r2SCAN meta-GGA predicts that Sn4Ti6Y (10-11) [R-3m] (slab thickness = 14.5 Å) has an E_vac − E_F of 3.8 eV.